Computed values

crystal & space group & case & theory & remark & result & experimental value \\
\hline
VMo₇ & P4/mmm, #123 & Ta(V) defect, site fraction 1/4 & LDA & doubtful: it includes the strain energy of another functional's geometry & substitution energy -0.02 eV & - \\
β-Ca₃N₂ & - & Ag(Ca) defect, site fraction 1/18 & GGA-PBEsol & - & calculated widest gap near the Fermi level 0.904 eV; calculated gap between filled and empty levels 0.000 eV & undoped Ca3N2 (α, anti-bixbyite, Ia-3): band gap = 1.55 eV \\